DFT results

1. AgAsSe (space group P21, #4), (10-1) slab, outermost layer Ag, subsurface AsSe: r²SCAN outward relaxation of surface Ag atoms relative to the slab center -1.28 Å
2. CaCu2GaF8 (space group C2/m, #12), (010) slab, outermost layer 2 F, subsurface CaCu2GaF4: r²SCAN outward relaxation of surface F atoms relative to the slab center 0.00 Å